Calculated properties

Ag replacing Hf in monoclinic HfO2 (P21/c) (total spin moment of 1 μB in the +2 charge state and 0 μB in the +1 charge state, with a metastable structure in the +1 charge state) was studied in HSE06 (remark: the host also self-traps holes; from an extrapolated curve; such barriers missed their lab check, and real ones can be far lower), where its Marcus-theory energy barrier to hole capture, initial charge +1 equals 0.16 eV. A substitutional Ag impurity complexed with the H interstitial in Si (μ_tot(q = -1) = 1 μB, μ_tot(q = -2) = 0 μB) was studied in r2SCAN (remark: one charge would lose its carrier to a band; other motions may carry the capture; this level is far from its measurements; such barriers missed their lab check, and real ones can be far lower), where its Marcus-theory energy barrier to hole capture, initial charge -2 equals 2.07 eV. Within HISS, a C vacancy in 4H-SiC (at the k site of C, total magnetic moment 0 μ_B for q = +2 and 1 μ_B for q = +1) (remark: the carrier changes its orbital on the way; such barriers missed their lab check, and real ones can be far lower) is found to have a Marcus barrier for electron capture in charge state +2 of 0.40 eV, a hole capture barrier E_b (classical, CCD, initial charge state q = +1) of 0.65 eV and a Marcus-theory energy barrier to hole capture, initial charge +1 of 0.76 eV. Within HISS, the W interstitial in GaN (total spin moment of 0 μB in the +4 charge state and 1 μB in the +3 charge state, with a metastable structure in the +4 charge state) (remark: such barriers missed their lab check, and real ones can be far lower) is found to have a Marcus barrier for electron capture in charge state +4 of 1.58 eV, a hole capture barrier E_b (classical, CCD, initial charge state q = +3) of 0.08 eV and a Marcus-theory energy barrier to hole capture, initial charge +3 of 0.06 eV.